Computed values

Compound & System & Theory & Remark & Computed mean energy of the majority-spin impurity band in the gap (above the valence band edge) [eV] & Computed bottom of the majority-spin impurity band in the gap (above the valence band edge) [eV] & Computed top of the majority-spin impurity band in the gap (above the valence band edge) [eV] & Filling of the majority-spin impurity band in the gap [%] & Share on Zn of the majority-spin impurity band in the gap [%] & Share on Zn's neighbors of the majority-spin impurity band in the gap [%] \\
\hline
4H-SiC (space group P6₃mc) in which Zn replaces 6.25% of the Si atoms (3.0×10²¹ cm⁻³) & periodic array of neutral dopants, site beside 4 C (hexagonal), at the undoped r2SCAN lattice, site symmetry 3m, no spin-orbit coupling & LAK on r²SCAN geometries & not checked against measurements; another form is close in energy, and other methods may prefer it; its carriers are neither clearly free nor bound; the valence band edge is ill-defined & 0.31 & -0.16 & 0.67 & 38 & 19 & 55 \\